Crystal; System; Theory; Remark; Result
amorphous In-Ga-Zn-O (In:Ga:Zn = 2:1:3); O atom (bonded to 2 In, 1 Ga and 1 Zn at 1.88 to 2.37 Å), defect-free, quenched sample 3; HSE06 on r2SCAN geometries; "such values missed their lab check; a learned potential made the glass"; nuclear quadrupole coupling constant C_Q of ¹⁷O 1.48 MHz
a-In-Ga-O (cation ratio In:Ga = 2:1); "O atom (bonded to 3 In and 1 Ga; 2.38 Å from the defect) at interstitial H (charge -1; as H on metal; nearest metals In at 1.9 Å, In at 2.0 Å, In at 2.3 Å, Ga at 3.2 Å and In at 3.3 Å)"; LAK on r2SCAN geometries; "such values missed their lab check; a learned potential made the glass; usually not the lowest form at this charge"; nuclear quadrupole coupling constant C_Q of ¹⁷O 2.56 MHz
a-In-Zn-O (cation ratio In:Zn = 1:2); "O atom (bonded to 1 In and 3 Zn; 2.91 Å from the defect) at an O vacancy holding one H (charge +1; as H on metal; the missing O was bonded to 3 In and 2 Zn; nearest metals Zn at 1.9 Å, In at 2.1 Å, In at 2.5 Å, In at 2.7 Å and Zn at 2.7 Å)"; LAK on r2SCAN geometries; "such values missed their lab check; a learned potential made the glass"; nuclear quadrupole coupling constant C_Q of ¹⁷O -1.36 MHz
amorphous In-Ga-Zn-O (In:Ga:Zn = 1:3:6); "O atom (bonded to 2 Ga and 1 Zn; 3.13 Å from the defect) at an O vacancy holding one H (charge -1; as H on metal; the missing O was bonded to 1 Ga and 3 Zn; nearest metals Zn at 1.7 Å, Ga at 1.8 Å, Zn at 2.1 Å, Zn at 2.1 Å and Ga at 3.4 Å)"; LAK on r2SCAN geometries; "such values missed their lab check; a learned potential made the glass; it may ionize in a larger cell; metals trap two of the electrons, and in HSE06 such forms are almost never as stable as charge +1"; nuclear quadrupole coupling constant C_Q of ¹⁷O 4.73 MHz
amorphous In-Zn oxide (In:Zn = 1:1); "O atom (bonded to 2 In and 2 Zn; 3.02 Å from the defect) at an O vacancy with one H 4.2 Å away (charge +1; as H on metal; the missing O was bonded to 3 In and 1 Zn; the metals nearest to the vacant site are In at 2.0 Å, In at 2.3 Å, In at 2.5 Å, Zn at 2.6 Å and Zn at 2.6 Å)"; r2SCAN; "such values missed their lab check; a learned potential made the glass"; "nuclear quadrupole coupling constant C_Q of ¹⁷O -2.12 MHz; electric-field-gradient (EFG) asymmetry η 0.77"
amorphous Ga-Zn oxide (Ga:Zn = 1:2); "O atom (bonded to 1 Ga and 2 Zn; 3.58 Å from the defect) at an O vacancy holding two H (charge +2; as one H on metal and a hydroxyl; the missing O was bonded to 4 Zn; nearest metals Zn at 1.8 Å, Zn at 1.9 Å, Zn at 2.1 Å, Zn at 2.4 Å and Zn at 3.4 Å)"; LAK on r2SCAN geometries; "such values missed their lab check; a learned potential made the glass"; nuclear quadrupole coupling constant C_Q of ¹⁷O 3.67 MHz
amorphous In-Ga-Zn-O (In:Ga:Zn = 2:3:1); O atom (bonded to 3 In and 1 Zn at 2.13 to 2.23 Å), defect-free, quenched sample 5; HSE06 on r2SCAN geometries; "such values missed their lab check; a learned potential made the glass"; nuclear quadrupole coupling constant C_Q of ¹⁷O 2.85 MHz
a-In-Ga-O (cation ratio In:Ga = 1:5); "O atom (bonded to 3 Ga; to 1 In and 3 Ga without the defect; 2.89 Å from the defect) at an O vacancy (charge 0; the missing O was bonded to 3 Ga; nearest metals Ga at 1.5 Å, Ga at 1.6 Å, Ga at 2.1 Å, Ga at 3.3 Å and Ga at 3.4 Å)"; LAK on r2SCAN geometries; "such values missed their lab check; a learned potential made the glass"; nuclear quadrupole coupling constant C_Q of ¹⁷O 2.77 MHz
amorphous In-Ga-Zn-O (In:Ga:Zn = 3:1:2); "O atom (bonded to 2 In and 2 Zn; 3.10 Å from the defect) at two interstitial H from a split H2 (charge 0; as one H on metal and a hydroxyl; the metals nearest to either H are Zn at 1.6 Å, Zn at 1.9 Å, Ga at 2.3 Å, Zn at 2.5 Å and In at 2.7 Å)"; HSE06 on r2SCAN geometries; "such values missed their lab check; a learned potential made the glass; includes a lasting rearrangement of the glass"; nuclear quadrupole coupling constant C_Q of ¹⁷O -2.04 MHz
amorphous In-Zn oxide (In:Zn = 1:3); "O atom (bonded to 1 In and 3 Zn; 2.98 Å from the defect) at an O vacancy (charge +2; the missing O was bonded to 1 In and 3 Zn; nearest metals Zn at 2.1 Å, Zn at 2.1 Å, In at 2.5 Å, Zn at 2.8 Å and In at 3.3 Å)"; LAK on r2SCAN geometries; "such values missed their lab check; a learned potential made the glass"; nuclear quadrupole coupling constant C_Q of ¹⁷O -1.98 MHz
amorphous In-Ga-Zn-O (In:Ga:Zn = 3:2:1); "O atom (bonded to 3 Ga; 3.07 Å from the defect) at an O vacancy (charge 0; the missing O was bonded to 2 In and 1 Ga; nearest metals In at 1.7 Å, In at 1.9 Å, Ga at 2.6 Å, Ga at 3.1 Å and Ga at 3.4 Å)"; r2SCAN; "such values missed their lab check; a learned potential made the glass"; "nuclear quadrupole coupling constant C_Q of ¹⁷O 5.11 MHz; electric-field-gradient (EFG) asymmetry η 0.43"
amorphous In-Ga-Zn-O (In:Ga:Zn = 3:1:1); "O atom (neighbours Zn at 1.84 Å (which has 4 O), Ga at 1.87 Å (4 O), In at 2.16 Å (6 O); 2.16 Å from the defect) at an O vacancy (charge +2; the missing O was bonded to 1 In, 1 Ga and 1 Zn; nearest metals In at 2.1 Å, Ga at 2.1 Å, Zn at 2.4 Å, In at 3.2 Å and Ga at 3.3 Å)"; LAK on r2SCAN geometries; "such values missed their lab check; a learned potential made the glass"; "nuclear quadrupole coupling constant C_Q of ¹⁷O 3.78 MHz; electric-field-gradient (EFG) asymmetry η 0.74"
amorphous In-Ga-Zn-O (In:Ga:Zn = 1:1:4); "O atom (of a hydroxyl; neighbours Zn at 2.03 Å (which has 5 O), Zn at 2.06 Å (4 O), In at 2.33 Å (6 O); H at 0.997 Å; 1.0 Å from the defect) at interstitial H (charge +1; as a hydroxyl; nearest metals Zn at 2.4 Å, In at 2.5 Å, Zn at 2.5 Å, In at 2.6 Å and Zn at 2.7 Å)"; r2SCAN; "such values missed their lab check; a learned potential made the glass; includes a lasting rearrangement of the glass"; "nuclear quadrupole coupling constant C_Q of ¹⁷O -4.82 MHz; electric-field-gradient (EFG) asymmetry η 0.64"
a-In-Ga-O (cation ratio In:Ga = 1:2); "O atom (bonded to 2 In and 1 Ga; 3.03 Å from the defect) at an O vacancy (charge 0; the missing O was bonded to 1 In and 2 Ga; nearest metals Ga at 1.6 Å, In at 1.7 Å, Ga at 1.9 Å, Ga at 3.0 Å and Ga at 3.4 Å)"; LAK on r2SCAN geometries; "such values missed their lab check; a learned potential made the glass"; nuclear quadrupole coupling constant C_Q of ¹⁷O 3.84 MHz
amorphous InGaZnO4 (cooled at 3 K/ps); O atom (bonded to 1 In, 1 Ga and 1 Zn at 1.82 to 2.20 Å), defect-free, quenched sample 6; r2SCAN; "such values missed their lab check; a learned potential made the glass"; "nuclear quadrupole coupling constant C_Q of ¹⁷O -2.67 MHz; electric-field-gradient (EFG) asymmetry η 0.51"
a-In-Zn-O (cation ratio In:Zn = 2:1); "O atom (bonded to 3 In and 1 Zn; 3.00 Å from the defect) at interstitial H (charge +1; as a hydroxyl; nearest metals Zn at 2.4 Å, In at 2.6 Å, In at 2.8 Å, In at 2.8 Å and In at 3.4 Å)"; LAK on r2SCAN geometries; "such values missed their lab check; a learned potential made the glass; includes a lasting rearrangement of the glass"; nuclear quadrupole coupling constant C_Q of ¹⁷O -2.62 MHz